SrMgNBr [R-3m] by PET-MAD-S 1.6+D3(BJ) (machine-learned potential) => formation energy -1.4 eV/atom
CCrN2Nb2 [Immm] by PET-OMat-S (machine-learned potential) => formation energy -0.6 eV/atom
BiSiTe3 [P-31m] by r2SCAN+D3(BJ) => formation energy -0.2 eV/atom
Ag5Sr [P6/mmm] by r2SCAN => formation energy -0.2 eV/atom